Simulation summary

- reaction acac* → CH3CCHC(CH3)O* + O* on Al-terminated θ-CuAl2(001), acac: acetylacetonate: rev-vdW-DF2 (remark: not checked against measurements; the surface itself rearranges) reaction energy with each species adsorbed separately -1.26 eV
- maslovite (BiPtTe), after r2SCAN structural relaxation: r2SCAN (remark: without dispersion, so weakly bound layers or chains may lie too far apart) ballistic-limit conductance per cross-sectional area, current crossing the (001) plane 0.401 ×10¹⁵ S/m², ballistic-limit conductance per cross-sectional area, current crossing the (110) plane 0.373 ×10¹⁵ S/m², ballistic-limit conductance per cross-sectional area, current crossing the (111) plane 0.377 ×10¹⁵ S/m²
- rutile cell of 16 TiO2 formula units with 2 Ti replaced with Al and 1 O atom removed, lowest arrangement found, (001) film at -2% biaxial strain, space group Fmm2, the ideal rutile cell's axes a ≤ b: PBEsol on r²SCAN+rVV10 geometries (remark: not checked against measurements; the rutile cell can't hold a distortion that may lower it) site-averaged aa component of the O Born effective charge tensor -2.81 e, average O Born charge Z* parallel to b -2.81 e, Born effective charge along c averaged over all O ions -3.42 e
- CoSi2 in Fm-3m, cubic, silver diffusion by exchange with a vacancy, occupying the Si lattice site, associated with a missing Si atom: optB86b-vdW on r²SCAN geometries (remark: not checked against measurements; a structure wasn't relaxed in its final electronic state; the host rearranges differently round the pair and the lone vacancy) solute–vacancy binding energy (positive = attractive) 0.75 eV